First-principles data

In the lab, HfC (Fm-3m) shows a work function of 3.47 eV (298 K). We ran PBEsol on rock-salt HfC(110) surface [Fm-3m] (6.5 Å film) and found that its workfunction is 3.36 eV.